{"compound": "lone Pt atom on a free-standing graphene sheet with a 555777-type double vacancy", "system": "as adsorbed", "method": "r2SCAN+rVV10", "Bader charge of Pt [e]": 0.04, "shortest Pt-C distance [Å]": 2.02}